First-principles data

Compound & System & Theory & Remark & Lower limit of log10 of the uptake rate on W(110) over that on Si3N4 (350 °C) & Upper limit of log10 of the uptake rate on W(110) over that on Si3N4 (350 °C) \\
\hline
pristine W(110) compared with an amorphous Si$_3$N$_4$ surface carrying 4.3 NH$_2$ and 4.3 NH groups per nm² & initial uptake of Mo(CO)6 after the inhibitor 3-hexyne (100 Pa; a full layer wherever it stays), precursor partial pressure 10 Pa & transition-state theory on optB88-vdW//r2SCAN+rVV10 (no better than guessing on published processes) & r2SCAN+rVV10 missed its lab check on sticking probabilities; first steps on ideal surfaces, not a film's selectivity; one patch of a glass that a learned potential made; the limits are for a further step that takes 1 s or no time; the slab has a lower form; this approach missed its lab check on selectivity; uptake on W(110) is rough & -17.1 & -15.7 \\